Computed values

We ran TASK on substitutional Ga on an Hf site near the amorphous HfO2/amorphous InGaZn4O7 interface (1.2 Å from interface 2 in a-HfO2, coordinated by 6 O) (remark: one site in one model; involves a charge at which the stack's own anions bond to each other; not converged with the cell's size; the same calculation in HSE06 missed its lab check) and found that its U_eff (q = 0) is -0.30 eV. We ran HISS on V_O near the amorphous-Al2O3/SnO(001) interface (2.6 Å from interface 2 in a-Al2O3, coordinated by 3 Al) (remark: one site in one model; a lower structure may be missing; the same calculation in HSE06 missed its lab check) and found that its U_eff (q = +1) is -0.68 eV. When an As vacancy near the interface of pseudomorphic In0.5Al0.5As on In0.5Ga0.5As(001) (6.6 Å into the In0.5Ga0.5As from interface 1, at a site bonded to 2 Ga + 2 In) is calculated with HISS (remark: one site in one model; the same calculation in HSE06 missed its lab check), the U_eff (q = +2) is -0.57 eV and the U_eff (q = +1) is 1.39 eV. We ran HISS on interstitial O near the Al2SiO5/GaN(0001) interface (0.4 Å into the amorphous Al2SiO5 from interface 2, the N face, (000-1), of GaN against Al2SiO5, bonded to 1 H + 1 N at charge 0, bonded to 2 Al at charge -2) (remark: one site in one model; includes a wider rearrangement of the stack; the defect moves or rebonds away from this site; the same calculation in HSE06 missed its lab check) and found that its U_eff (q = -1) is 0.04 eV. We ran HSE06 hybrid DFT on interstitial oxygen near the interface between amorphous HfO2 and the underlying amorphous SiO2 (d = 1.0 Å from interface 2 (a-HfO2 side), Hf_2O_1 neighbour shell at q = +2, Hf_2Si_1 at q = -2) (remark: one site in one model; the defect moves or rebonds away from this site; not converged with the cell's size; this method missed its lab check) and found that its U_eff (q = -1) is -0.73 eV. When Ga interstitial near the interface of noncrystalline SiO2 on noncrystalline InGaZnO4 (model 2) (z = 2.3 Å into a-SiO2 (z = 0 at interface 2), nearest bonded atoms 5 O at q = +3 and 1 O at q = +1) is calculated with TASK (remark: one site in one model; not converged with the cell's size; an unsure charge correction; its depth differs with its charge; the same calculation in HSE06 missed its lab check), the U_eff (q = +2) is -1.56 eV. We ran HSE06 hybrid DFT on interstitial oxygen near the interface between amorphous HfO2 and the underlying amorphous In2O3 (depth 2.9 Å in amorphous In2O3 measured from interface 2, bonds to 1 Hf and 2 In in the +1 charge state and to 4 In in the -2 state) (remark: one site in one model; the defect moves or rebonds away from this site; not converged with the cell's size; its depth differs with its charge; this method missed its lab check) and found that its U_eff (q = -1) is -1.37 eV. When a Ga vacancy near the interface of pseudomorphic In0.5Ga0.5As on InP(001) (8.1 Å into the In0.5Ga0.5As from interface 1, at a site bonded to 4 As) is calculated with TASK (remark: one site in one model; the defect moves or rebonds away from this site; not converged with the cell's size; the same calculation in HSE06 missed its lab check), the U_eff (q = +2) is -0.60 eV and the U_eff (q = +1) is 1.50 eV. We ran r2SCAN meta-GGA on an N vacancy near the interface of Si3N4 on polar GaN surfaces (2.2 Å into amorphous Si3N4 from interface 2 (N face, (000-1), of GaN), site bonded to 3 Si) (remark: one site in one model; its rebonding leaves an atom further out short of a bond; not converged with the cell's size; the same calculation in HSE06 missed its lab check) and found that its U_eff (q = +1) is 2.13 eV. We ran TASK on SiO2/GaN(1-100) interface with a nearby nitrogen vacancy (distance from interface 1 into GaN = 1.7 Å, 4 bonds to Ga) (remark: one site in one model; the defect moves or rebonds away from this site; includes a wider rearrangement of the stack; its rebonding leaves an atom further out short of a bond; the same calculation in HSE06 missed its lab check) and found that its U_eff (q = +2) is 0.38 eV. When substitutional In on an Hf site near the amorphous HfO2/amorphous InGa3Zn2O8 interface (0.6 Å from interface 2 in a-HfO2, coordinated by 6 O) is calculated with HSE06 hybrid DFT (remark: one site in one model; includes a wider rearrangement of the stack; involves a charge at which the stack's own anions bond to each other; not converged with the cell's size; this method missed its lab check), the U_eff (q = 0) is -1.31 eV. We ran TASK on Fe on Si's site near the interface of pseudomorphic Si0.75Ge0.25 on Si(001) (2.1 Å into the Si0.75Ge0.25 from interface 1, at a site bonded to 4 Si) (remark: one site in one model) and found that its U_eff (q = -1) is 0.91 eV. When interstitial O near the SiO2/4H-SiC interfaces on both polar faces (interface 1 of SiO2 on Si-face 4H-SiC (0001), 0.3 Å into the 4H-SiC, coordinated by 1 C and 1 Si in charge state 0 and by 2 Si in charge state -2) is calculated with HISS (remark: one site in one model; its rebonding leaves an atom further out short of a bond; the defect moves or rebonds away from this site; its depth differs with its charge; the same calculation in HSE06 missed its lab check), the U_eff (q = -1) is -1.94 eV. When an O vacancy near the interface of a ZrO2 and SiO2 bilayer on Si(001), ZrO2 outermost (0.1 Å into the amorphous ZrO2 from interface 3, the second SiO2/ZrO2 interface, bonded to 1 silicon and 2 zirconium atoms) is calculated with r2SCAN meta-GGA (remark: one site in one model; a lower structure may be missing; the same calculation in HSE06 missed its lab check), the U_eff (q = +1) is -1.69 eV. When Zn on Al's site near the interface of amorphous Al2O3 on amorphous In3GaZn2O8 (1.2 Å into the amorphous Al2O3 from interface 2, at a site bonded to 4 O) is calculated with TASK (remark: one site in one model; involves a charge at which the stack's own anions bond to each other; the same calculation in HSE06 missed its lab check), the U_eff (q = 0) is 0.22 eV. When an N vacancy near the interface of SiO2 on polar Al0.25Ga0.75N surfaces (Al0.25Ga0.75N (000-1) N-face against SiO2, interface 2, 5.8 Å into Al0.25Ga0.75N, site bonded to 2 Al + 2 Ga) is calculated with r2SCAN meta-GGA (remark: one site in one model; includes a wider rearrangement of the stack; not converged with the cell's size; an unsure charge correction; the same calculation in HSE06 missed its lab check), the U_eff (q = +2) is -0.11 eV.